Relaxed structures from a DFT study of an adlayer of Me-amd on Al-terminated NiAl(100)

They can include metastable forms and reference structures, such as a clean host or a free molecule. Learned potentials proposed many of the starting structures, and made any amorphous part.

A slab (Al72C20H45N10Ni54), relaxed in rev-vdW-DF2 with the first 72 atoms held:
201
Lattice="12.2214 0 0 0 12.2214 0 0 0 27.5" pbc="T T F"
Al 2.037 0 6
Al 6.111 0 6
Al 10.184 0 6
Al 0 2.037 6
Al 4.074 2.037 6
Al 8.148 2.037 6
Al 2.037 4.074 6
Al 6.111 4.074 6
Al 10.184 4.074 6
Al 0 6.111 6
Al 4.074 6.111 6
Al 8.148 6.111 6
Al 2.037 8.148 6
Al 6.111 8.148 6
Al 10.184 8.148 6
Al 0 10.184 6
Al 4.074 10.184 6
Al 8.148 10.184 6
Ni 0 0 7.44
Ni 4.074 0 7.44
Ni 8.148 0 7.44
Ni 2.037 2.037 7.44
Ni 6.111 2.037 7.44
Ni 10.184 2.037 7.44
Ni 0 4.074 7.44
Ni 4.074 4.074 7.44
Ni 8.148 4.074 7.44
Ni 2.037 6.111 7.44
Ni 6.111 6.111 7.44
Ni 10.184 6.111 7.44
Ni 0 8.148 7.44
Ni 4.074 8.148 7.44
Ni 8.148 8.148 7.44
Ni 2.037 10.184 7.44
Ni 6.111 10.184 7.44
Ni 10.184 10.184 7.44
Al 2.037 0 8.881
Al 6.111 0 8.881
Al 10.184 0 8.881
Al 0 2.037 8.881
Al 4.074 2.037 8.881
Al 8.148 2.037 8.881
Al 2.037 4.074 8.881
Al 6.111 4.074 8.881
Al 10.184 4.074 8.881
Al 0 6.111 8.881
Al 4.074 6.111 8.881
Al 8.148 6.111 8.881
Al 2.037 8.148 8.881
Al 6.111 8.148 8.881
Al 10.184 8.148 8.881
Al 0 10.184 8.881
Al 4.074 10.184 8.881
Al 8.148 10.184 8.881
Ni 0 0 10.321
Ni 4.074 0 10.321
Ni 8.148 0 10.321
Ni 2.037 2.037 10.321
Ni 6.111 2.037 10.321
Ni 10.184 2.037 10.321
Ni 0 4.074 10.321
Ni 4.074 4.074 10.321
Ni 8.148 4.074 10.321
Ni 2.037 6.111 10.321
Ni 6.111 6.111 10.321
Ni 10.184 6.111 10.321
Ni 0 8.148 10.321
Ni 4.074 8.148 10.321
Ni 8.148 8.148 10.321
Ni 2.037 10.184 10.321
Ni 6.111 10.184 10.321
Ni 10.184 10.184 10.321
Al 8.132 2.028 11.742
Al 10.221 4.061 11.728
Al 8.138 6.113 11.724
Al 6.081 8.151 11.738
Al 8.145 10.192 11.741
Al 2.037 0.002 11.769
Al 6.116 0.001 11.781
Al 10.194 0.016 11.764
Al 0.007 2.037 11.776
Al 4.058 2.05 11.789
Al 2.043 4.077 11.784
Al 6.112 4.057 11.784
Al 0.026 6.085 11.758
Al 4.042 6.107 11.784
Al 2.036 8.164 11.785
Al 10.165 8.159 11.754
Al 0.031 10.175 11.767
Al 4.079 10.187 11.77
Ni 8.257 4.106 13.098
Ni 8.062 8.113 13.141
Ni 6.051 6.141 13.211
Ni 10.211 6.087 13.194
Ni 12.135 8.036 13.211
Ni 10.221 10.248 13.206
Ni 4.09 0 13.306
Ni 8.182 0.005 13.269
Ni 12.213 0.005 13.314
Ni 2.002 2.001 13.273
Ni 5.995 1.983 13.336
Ni 10.215 2.041 13.288
Ni 4.138 4.095 13.346
Ni 12.171 4.061 13.306
Ni 2.031 6.15 13.333
Ni 4.108 8.168 13.31
Ni 6.08 10.152 13.27
Ni 2.156 10.272 13.29
Al 8.121 2.096 14.434
Al 2.029 4.069 14.508
Al 8.147 6.094 14.502
Al 2.001 8.219 14.525
Al 0.02 10.086 14.493
Al 8.166 10.14 14.457
Al 2.041 0.017 14.644
Al 6.256 4.103 14.576
Al 10.152 4.1 14.626
Al 6.148 8.113 14.648
Al 10.085 8.158 14.551
Al 6.145 12.171 14.63
Al 10.191 0.013 14.68
Al 3.995 2.046 14.709
Al 12.202 2.039 14.683
Al 4.073 6.141 14.686
Al 12.184 6.093 14.674
Al 4.14 10.189 14.733
N 2.189 0.102 16.584
N 10.423 0.115 16.64
N 11.886 1.949 16.642
N 10.089 4.477 16.555
N 11.696 6.182 16.594
N 4.365 6.276 16.614
N 6.284 7.617 16.563
N 6.138 11.999 16.572
N 3.752 1.839 16.655
N 4.566 10.272 16.691
H 6.826 1.733 16.811
H 9.084 2.673 16.832
H 0.671 3.779 16.752
H 9.233 10.625 16.796
H 0.344 11.384 16.785
H 4.762 3.655 16.878
H 2.465 5.451 16.923
H 0.976 7.613 16.851
H 7.651 9.157 16.871
H 3.098 8.819 16.97
H 8.045 0.511 17.178
C 10.709 5.487 17.18
C 5.479 6.76 17.197
H 8.313 7.567 17.245
H 1.69 10.359 17.235
C 6.975 0.745 17.277
C 3.008 0.903 17.272
C 11.167 1.03 17.296
C 9.182 3.644 17.342
C 7.398 8.183 17.32
C 5.485 11.065 17.271
C 1.32 11.39 17.291
C 0.372 2.962 17.427
H 8.163 4.076 17.402
C 0.096 7.236 17.396
C 9.907 11.219 17.432
C 4.381 2.84 17.512
C 3.267 5.924 17.512
H 11.648 8.106 17.537
C 3.844 9.36 17.574
H 10.714 10.533 17.756
H 1.293 2.563 17.881
H 2.846 6.826 17.991
H 4.497 8.604 18.029
H 5.236 2.452 18.091
H 3.658 3.269 18.224
H 11.97 3.406 18.217
H 6.729 0.84 18.346
H 3.546 5.229 18.316
H 9.344 11.536 18.326
H 1.155 11.656 18.344
H 9.56 3.45 18.36
H 0.43 6.869 18.383
H 7.151 8.349 18.381
H 3.319 9.885 18.39
C 10.28 5.872 18.58
C 5.844 6.29 18.592
H 6.934 6.192 18.68
H 10.295 6.963 18.699
C 5.852 10.872 18.732
C 3.089 0.769 18.782
C 11.162 0.989 18.811
H 5.401 5.309 18.796
H 9.267 5.521 18.801
H 6.941 10.943 18.856
H 5.533 9.896 19.108
H 3.04 11.939 19.085
H 4.022 1.19 19.169
H 10.173 1.286 19.2
H 11.351 12.192 19.175
H 2.261 1.293 19.289
H 11.912 1.648 19.254
H 10.96 5.452 19.343
H 5.506 6.982 19.384
H 5.398 11.636 19.38

A slab (Al72C20H45N10Ni54), relaxed in rev-vdW-DF2 with the first 72 atoms held:
201
Lattice="12.2214 0 0 0 12.2214 0 0 0 27.5" pbc="T T F"
Al 2.037 0 6
Al 6.111 0 6
Al 10.184 0 6
Al 0 2.037 6
Al 4.074 2.037 6
Al 8.148 2.037 6
Al 2.037 4.074 6
Al 6.111 4.074 6
Al 10.184 4.074 6
Al 0 6.111 6
Al 4.074 6.111 6
Al 8.148 6.111 6
Al 2.037 8.148 6
Al 6.111 8.148 6
Al 10.184 8.148 6
Al 0 10.184 6
Al 4.074 10.184 6
Al 8.148 10.184 6
Ni 0 0 7.44
Ni 4.074 0 7.44
Ni 8.148 0 7.44
Ni 2.037 2.037 7.44
Ni 6.111 2.037 7.44
Ni 10.184 2.037 7.44
Ni 0 4.074 7.44
Ni 4.074 4.074 7.44
Ni 8.148 4.074 7.44
Ni 2.037 6.111 7.44
Ni 6.111 6.111 7.44
Ni 10.184 6.111 7.44
Ni 0 8.148 7.44
Ni 4.074 8.148 7.44
Ni 8.148 8.148 7.44
Ni 2.037 10.184 7.44
Ni 6.111 10.184 7.44
Ni 10.184 10.184 7.44
Al 2.037 0 8.881
Al 6.111 0 8.881
Al 10.184 0 8.881
Al 0 2.037 8.881
Al 4.074 2.037 8.881
Al 8.148 2.037 8.881
Al 2.037 4.074 8.881
Al 6.111 4.074 8.881
Al 10.184 4.074 8.881
Al 0 6.111 8.881
Al 4.074 6.111 8.881
Al 8.148 6.111 8.881
Al 2.037 8.148 8.881
Al 6.111 8.148 8.881
Al 10.184 8.148 8.881
Al 0 10.184 8.881
Al 4.074 10.184 8.881
Al 8.148 10.184 8.881
Ni 0 0 10.321
Ni 4.074 0 10.321
Ni 8.148 0 10.321
Ni 2.037 2.037 10.321
Ni 6.111 2.037 10.321
Ni 10.184 2.037 10.321
Ni 0 4.074 10.321
Ni 4.074 4.074 10.321
Ni 8.148 4.074 10.321
Ni 2.037 6.111 10.321
Ni 6.111 6.111 10.321
Ni 10.184 6.111 10.321
Ni 0 8.148 10.321
Ni 4.074 8.148 10.321
Ni 8.148 8.148 10.321
Ni 2.037 10.184 10.321
Ni 6.111 10.184 10.321
Ni 10.184 10.184 10.321
Al 10.221 4.055 11.73
Al 8.142 6.111 11.726
Al 6.077 8.158 11.731
Al 2.04 0.009 11.775
Al 10.195 0.015 11.78
Al 0.003 2.034 11.782
Al 4.065 2.042 11.781
Al 8.14 2.02 11.764
Al 2.038 4.071 11.774
Al 6.127 4.054 11.755
Al 0.019 6.089 11.753
Al 4.04 6.112 11.767
Al 2.027 8.172 11.769
Al 10.156 8.164 11.757
Al 0.032 10.182 11.784
Al 4.071 10.19 11.771
Al 8.151 10.194 11.751
Al 6.122 12.213 11.785
Ni 8.272 4.102 13.111
Ni 8.039 8.115 13.14
Ni 6.053 6.15 13.191
Ni 10.211 6.085 13.191
Ni 12.117 8.045 13.207
Ni 10.238 10.251 13.228
Ni 0.022 0.015 13.34
Ni 6.034 1.949 13.323
Ni 1.993 1.994 13.283
Ni 10.217 2.035 13.314
Ni 4.151 4.108 13.283
Ni 12.169 4.068 13.303
Ni 2.013 6.147 13.311
Ni 4.09 8.154 13.29
Ni 6.086 10.153 13.273
Ni 2.135 10.315 13.305
Ni 4.107 12.216 13.316
Ni 8.166 12.212 13.296
Al 8.124 2.078 14.49
Al 2.04 4.069 14.485
Al 6.265 4.108 14.484
Al 8.147 6.107 14.503
Al 1.976 8.22 14.472
Al 0.032 10.098 14.546
Al 8.174 10.129 14.48
Al 4.028 2.075 14.623
Al 10.153 4.104 14.642
Al 6.121 8.105 14.641
Al 10.073 8.152 14.557
Al 10.204 0.005 14.692
Al 2.079 0.059 14.726
Al 12.207 2.057 14.7
Al 4.064 6.121 14.653
Al 12.183 6.093 14.664
Al 4.107 10.173 14.68
Al 6.142 12.141 14.71
N 10.451 0.115 16.636
N 3.961 2.01 16.562
N 10.048 4.553 16.562
N 4.342 6.202 16.59
N 11.724 6.194 16.583
N 6.192 7.639 16.57
N 4.351 10.188 16.627
N 2.323 0.35 16.678
N 11.867 1.989 16.652
H 3.248 8.425 16.695
N 6.045 11.813 16.668
H 7.831 0.669 16.844
H 2.382 5.533 16.848
H 9.499 10.477 16.838
H 5.988 2.435 16.921
H 8.92 2.825 16.881
H 1.201 3.37 16.851
H 4.949 3.846 16.856
H 1.101 7.512 16.856
H 7.441 9.274 16.922
H 1.101 10.892 16.923
C 4.993 2.806 17.215
C 10.693 5.562 17.166
C 5.411 6.755 17.196
H 8.225 7.721 17.225
C 11.078 1.114 17.287
C 3.15 1.224 17.279
C 7.268 8.266 17.335
C 5.207 10.972 17.297
C 9.068 3.811 17.354
H 8.076 4.304 17.358
C 0.183 7.213 17.382
C 3.617 9.187 17.397
C 10.12 11.158 17.439
C 7.085 0.197 17.502
C 0.411 2.922 17.478
C 3.277 5.703 17.465
H 11.801 8.135 17.492
C 1.517 11.711 17.535
H 11.036 10.596 17.709
H 12.025 3.752 17.868
H 2.743 9.59 17.927
H 0.671 0.023 17.986
H 3.511 4.746 17.962
H 4.255 8.676 18.131
H 7.605 11.662 18.108
H 6.701 0.974 18.186
H 3.017 6.438 18.248
H 0.896 2.414 18.323
H 4.938 2.811 18.313
H 9.399 3.643 18.391
H 0.466 6.84 18.383
H 7.03 8.37 18.405
H 2.1 11.259 18.35
H 9.579 11.389 18.369
C 10.243 6.02 18.537
C 5.736 6.343 18.617
H 10.336 7.11 18.624
H 9.199 5.753 18.725
H 6.819 6.198 18.727
C 10.844 1.246 18.784
C 3.141 1.378 18.79
C 5.256 10.861 18.808
H 5.239 5.402 18.875
H 9.78 1.079 19.005
H 3.074 2.442 19.058
H 5.911 10.032 19.125
H 4.061 0.988 19.246
H 11.112 2.241 19.15
H 4.26 10.663 19.222
H 2.297 0.866 19.258
H 10.858 5.573 19.339
H 5.646 11.771 19.273
H 11.414 0.507 19.37
H 5.428 7.098 19.36

A slab (Al72C20H45N10Ni54), relaxed in rev-vdW-DF2 with the first 72 atoms held:
201
Lattice="12.2214 0 0 0 12.2214 0 0 0 27.5" pbc="T T F"
Al 2.037 0 6
Al 6.111 0 6
Al 10.184 0 6
Al 0 2.037 6
Al 4.074 2.037 6
Al 8.148 2.037 6
Al 2.037 4.074 6
Al 6.111 4.074 6
Al 10.184 4.074 6
Al 0 6.111 6
Al 4.074 6.111 6
Al 8.148 6.111 6
Al 2.037 8.148 6
Al 6.111 8.148 6
Al 10.184 8.148 6
Al 0 10.184 6
Al 4.074 10.184 6
Al 8.148 10.184 6
Ni 0 0 7.44
Ni 4.074 0 7.44
Ni 8.148 0 7.44
Ni 2.037 2.037 7.44
Ni 6.111 2.037 7.44
Ni 10.184 2.037 7.44
Ni 0 4.074 7.44
Ni 4.074 4.074 7.44
Ni 8.148 4.074 7.44
Ni 2.037 6.111 7.44
Ni 6.111 6.111 7.44
Ni 10.184 6.111 7.44
Ni 0 8.148 7.44
Ni 4.074 8.148 7.44
Ni 8.148 8.148 7.44
Ni 2.037 10.184 7.44
Ni 6.111 10.184 7.44
Ni 10.184 10.184 7.44
Al 2.037 0 8.881
Al 6.111 0 8.881
Al 10.184 0 8.881
Al 0 2.037 8.881
Al 4.074 2.037 8.881
Al 8.148 2.037 8.881
Al 2.037 4.074 8.881
Al 6.111 4.074 8.881
Al 10.184 4.074 8.881
Al 0 6.111 8.881
Al 4.074 6.111 8.881
Al 8.148 6.111 8.881
Al 2.037 8.148 8.881
Al 6.111 8.148 8.881
Al 10.184 8.148 8.881
Al 0 10.184 8.881
Al 4.074 10.184 8.881
Al 8.148 10.184 8.881
Ni 0 0 10.321
Ni 4.074 0 10.321
Ni 8.148 0 10.321
Ni 2.037 2.037 10.321
Ni 6.111 2.037 10.321
Ni 10.184 2.037 10.321
Ni 0 4.074 10.321
Ni 4.074 4.074 10.321
Ni 8.148 4.074 10.321
Ni 2.037 6.111 10.321
Ni 6.111 6.111 10.321
Ni 10.184 6.111 10.321
Ni 0 8.148 10.321
Ni 4.074 8.148 10.321
Ni 8.148 8.148 10.321
Ni 2.037 10.184 10.321
Ni 6.111 10.184 10.321
Ni 10.184 10.184 10.321
Al 8.11 2.025 11.745
Al 6.144 4.086 11.745
Al 10.193 4.08 11.749
Al 4.082 6.127 11.746
Al 10.172 12.205 11.745
Al 6.087 0.005 11.79
Al 4.067 2.027 11.756
Al 12.2 2.049 11.763
Al 2.062 4.064 11.767
Al 8.169 6.112 11.785
Al 12.212 6.117 11.761
Al 10.181 8.139 11.76
Al 2.05 8.161 11.763
Al 6.103 8.162 11.783
Al 4.079 10.192 11.776
Al 8.146 10.177 11.782
Al 12.21 10.167 11.755
Al 2.054 12.212 11.76
Ni 10.069 2.016 13.115
Ni 4.19 4.089 13.124
Ni 1.993 6.143 13.214
Ni 0.04 12.198 13.182
Ni 4.039 0.031 13.314
Ni 1.948 1.975 13.258
Ni 6.139 2.068 13.298
Ni 0.092 4.129 13.26
Ni 8.122 4.053 13.281
Ni 6.163 6.132 13.301
Ni 10.223 6.065 13.296
Ni 0.058 8.137 13.295
Ni 4.071 8.133 13.27
Ni 8.083 8.127 13.31
Ni 1.989 10.181 13.29
Ni 6.172 10.235 13.319
Ni 10.17 10.193 13.254
Ni 8.089 12.207 13.312
Al 10.221 0.041 14.499
Al 4.034 2.101 14.492
Al 10.223 4.002 14.484
Al 4.038 6.061 14.494
Al 10.186 8.131 14.46
Al 4.071 10.191 14.505
Al 12.102 2.039 14.558
Al 2.154 4.058 14.561
Al 12.185 10.2 14.596
Al 6.068 0.067 14.701
Al 8.164 2.015 14.661
Al 6.108 4.11 14.672
Al 0.047 6.114 14.687
Al 8.194 6.061 14.672
Al 2.071 8.144 14.661
Al 6.082 8.182 14.672
Al 8.176 10.161 14.702
Al 1.982 12.2 14.683
N 12.168 10.458 16.53
N 1.449 0.025 16.603
N 6.156 0.435 16.648
N 8.071 1.783 16.607
N 6.192 4.403 16.624
N 8.131 5.722 16.616
N 0.538 6.054 16.619
N 1.927 7.944 16.608
N 6.25 8.356 16.625
H 4.259 3.606 16.703
H 10.011 6.629 16.74
N 7.966 9.956 16.661
H 10.112 2.199 16.777
H 11.512 4.383 16.824
H 4.451 7.299 16.782
H 2.554 9.927 16.818
H 4.553 11.328 16.842
H 2.804 1.599 16.857
H 10.422 9.318 16.896
H 9.265 11.586 16.889
H 11.935 8.441 17.029
C 1.381 6.891 17.24
C 0.504 11.486 17.182
C 7.065 1.199 17.274
C 7.176 5.046 17.276
C 7.126 9.116 17.292
C 11.46 9.404 17.251
C 1.957 1.147 17.393
C 9.198 2.292 17.388
C 5.04 3.944 17.402
C 0.065 4.91 17.401
C 9.194 6.328 17.414
C 5.317 7.56 17.412
H 1.204 1.949 17.511
C 2.403 9.044 17.454
C 8.694 10.886 17.521
C 5.158 11.99 17.482
H 9.09 3.358 17.648
H 0.872 4.177 17.584
H 5.758 6.617 17.754
H 8.854 7.233 17.948
H 4.466 0.476 17.967
H 4.589 4.758 18
H 3.356 8.838 17.953
H 5.272 3.104 18.075
H 8.007 11.464 18.146
H 9.62 5.632 18.155
H 1.667 9.303 18.233
H 9.403 10.388 18.197
H 9.367 1.713 18.312
H 4.95 8.1 18.296
H 11.461 9.533 18.344
H 5.619 11.368 18.268
H 2.301 0.833 18.394
H 11.855 5.214 18.37
H 12.084 0.718 18.618
C 0.043 11.855 18.574
C 1.729 6.635 18.689
C 6.96 1.404 18.777
C 7.236 5.03 18.794
H 1.993 5.577 18.829
C 7.176 9.043 18.808
H 11.331 11.355 18.844
H 2.577 7.245 19.015
H 5.917 1.369 19.112
H 7.382 2.37 19.068
H 8.105 4.447 19.14
H 6.34 4.597 19.246
H 7.372 6.042 19.199
H 6.822 8.077 19.18
H 8.196 9.194 19.179
H 7.5 0.63 19.347
H 6.547 9.821 19.273
H 0.8 11.62 19.341
H 0.877 6.848 19.358

A slab (Al72C24H54N12Ni54), relaxed in rev-vdW-DF2 with the first 72 atoms held:
216
Lattice="12.2214 0 0 0 12.2214 0 0 0 27.5" pbc="T T F"
Al 2.037 0 6
Al 6.111 0 6
Al 10.184 0 6
Al 0 2.037 6
Al 4.074 2.037 6
Al 8.148 2.037 6
Al 2.037 4.074 6
Al 6.111 4.074 6
Al 10.184 4.074 6
Al 0 6.111 6
Al 4.074 6.111 6
Al 8.148 6.111 6
Al 2.037 8.148 6
Al 6.111 8.148 6
Al 10.184 8.148 6
Al 0 10.184 6
Al 4.074 10.184 6
Al 8.148 10.184 6
Ni 0 0 7.44
Ni 4.074 0 7.44
Ni 8.148 0 7.44
Ni 2.037 2.037 7.44
Ni 6.111 2.037 7.44
Ni 10.184 2.037 7.44
Ni 0 4.074 7.44
Ni 4.074 4.074 7.44
Ni 8.148 4.074 7.44
Ni 2.037 6.111 7.44
Ni 6.111 6.111 7.44
Ni 10.184 6.111 7.44
Ni 0 8.148 7.44
Ni 4.074 8.148 7.44
Ni 8.148 8.148 7.44
Ni 2.037 10.184 7.44
Ni 6.111 10.184 7.44
Ni 10.184 10.184 7.44
Al 2.037 0 8.881
Al 6.111 0 8.881
Al 10.184 0 8.881
Al 0 2.037 8.881
Al 4.074 2.037 8.881
Al 8.148 2.037 8.881
Al 2.037 4.074 8.881
Al 6.111 4.074 8.881
Al 10.184 4.074 8.881
Al 0 6.111 8.881
Al 4.074 6.111 8.881
Al 8.148 6.111 8.881
Al 2.037 8.148 8.881
Al 6.111 8.148 8.881
Al 10.184 8.148 8.881
Al 0 10.184 8.881
Al 4.074 10.184 8.881
Al 8.148 10.184 8.881
Ni 0 0 10.321
Ni 4.074 0 10.321
Ni 8.148 0 10.321
Ni 2.037 2.037 10.321
Ni 6.111 2.037 10.321
Ni 10.184 2.037 10.321
Ni 0 4.074 10.321
Ni 4.074 4.074 10.321
Ni 8.148 4.074 10.321
Ni 2.037 6.111 10.321
Ni 6.111 6.111 10.321
Ni 10.184 6.111 10.321
Ni 0 8.148 10.321
Ni 4.074 8.148 10.321
Ni 8.148 8.148 10.321
Ni 2.037 10.184 10.321
Ni 6.111 10.184 10.321
Ni 10.184 10.184 10.321
Al 2.023 0.019 11.743
Al 4.07 2.041 11.745
Al 2.033 4.07 11.734
Al 6.14 4.051 11.712
Al 10.203 4.06 11.743
Al 0.004 6.107 11.745
Al 4.075 6.112 11.74
Al 8.147 6.111 11.741
Al 2.014 8.177 11.711
Al 6.114 8.151 11.747
Al 4.074 10.184 11.741
Al 8.149 2.037 11.799
Al 12.209 2.025 11.762
Al 10.155 8.173 11.768
Al -0.001 10.186 11.798
Al 8.157 10.194 11.772
Al 6.136 12.192 11.768
Al 10.181 12.218 11.805
Ni 4.078 0.004 13.239
Ni 1.999 1.995 13.233
Ni 12.179 4.035 13.233
Ni 4.121 4.112 13.213
Ni 8.304 4.142 13.228
Ni 6.083 6.117 13.238
Ni 10.188 6.116 13.239
Ni 2.075 6.158 13.213
Ni 4.079 8.12 13.237
Ni 2.104 10.341 13.227
Ni 0.009 0.036 13.326
Ni 8.168 0.028 13.344
Ni 6.042 1.883 13.269
Ni 10.22 2.046 13.326
Ni 8.108 8.108 13.257
Ni 12.067 8.08 13.268
Ni 6.07 10.145 13.257
Ni 10.211 10.206 13.343
Al 6.201 4.012 14.341
Al 1.974 8.238 14.34
Al 2.043 4.08 14.419
Al 4.023 2.072 14.533
Al 0.034 6.06 14.532
Al 8.127 10.165 14.49
Al 8.126 2.098 14.57
Al 8.143 6.103 14.564
Al 6.071 8.109 14.606
Al 0.06 10.163 14.568
Al 4.064 10.18 14.563
Al 10.213 0.028 14.723
Al 2.087 0.068 14.71
Al 0.02 2.058 14.674
Al 10.251 4.124 14.71
Al 4.065 6.103 14.662
Al 10.092 8.108 14.712
Al 6.069 12.128 14.713
N 4.017 2.073 16.459
N 0.031 6.056 16.458
N 8.211 6.099 16.501
N 4.057 10.246 16.501
N 12.087 1.903 16.633
H 4.994 3.895 16.588
N 4.247 6.287 16.645
H 1.846 7.045 16.586
N 5.903 7.942 16.579
N 10.436 0.253 16.674
N 2.403 0.41 16.671
H 6.058 2.502 16.738
H 1.334 3.378 16.744
N 10.592 4.44 16.671
H 6.28 5.356 16.709
N 9.828 7.765 16.679
H 0.447 8.1 16.737
H 3.315 8.315 16.711
N 5.719 11.866 16.68
H 7.537 4.129 16.795
H 2.087 9.572 16.789
H 2.773 4.83 16.895
H 7.847 8.652 16.881
H 6.615 9.886 16.87
H 7.413 0.818 16.991
H 9.285 2.842 17.017
C 5.068 2.89 17.027
C 0.841 7.113 17.025
H 10.985 9.472 16.987
H 8.964 11.025 16.968
H 0.804 11.324 17.015
C 7.283 5.157 17.1
C 3.113 9.319 17.098
C 3.273 1.273 17.224
C 11.453 5.312 17.224
C 6.828 8.87 17.215
C 11.27 1.086 17.307
C 8.977 6.885 17.252
C 5.101 7.139 17.274
C 4.841 11.013 17.252
C 0.723 2.763 17.423
C 3.415 5.464 17.526
C 6.667 0.271 17.59
C 9.833 3.607 17.593
C 10.444 8.721 17.587
C 9.619 11.676 17.566
C 1.57 11.872 17.592
H 1.396 2.2 18.071
H 5.037 2.995 18.121
H 0.158 3.431 18.074
H 0.948 7.082 18.119
H 8.996 0.082 18.214
H 9.1 4.171 18.181
H 4.004 4.805 18.18
H 7.234 5.192 18.198
H 2.764 6.061 18.181
H 9.687 9.241 18.19
H 3.144 9.273 18.196
H 10.231 11.049 18.226
H 2.134 11.137 18.179
H 7.192 11.742 18.196
H 1.062 0.295 18.31
H 6.21 0.995 18.284
H 10.479 3.099 18.311
H 11.172 8.274 18.284
H 6.817 8.87 18.312
C 3.398 1.43 18.734
C 11.61 5.44 18.734
C 11.248 1.062 18.833
C 8.802 6.846 18.762
C 5.082 7.119 18.787
C 4.801 10.836 18.762
H 3.21 2.476 19.023
H 0.434 5.249 19.023
H 7.778 7.13 19.033
H 5.067 9.806 19.031
H 4.41 1.189 19.078
H 11.372 6.453 19.076
H 11.482 0.056 19.213
H 10.245 1.301 19.216
H 8.963 5.838 19.163
H 5.318 6.111 19.161
H 4.078 7.366 19.165
H 5.787 7.814 19.246
H 3.797 11.014 19.165
H 2.705 0.799 19.294
H 11.955 1.764 19.283
H 10.976 4.749 19.294
H 9.478 7.518 19.292
H 5.486 11.499 19.293
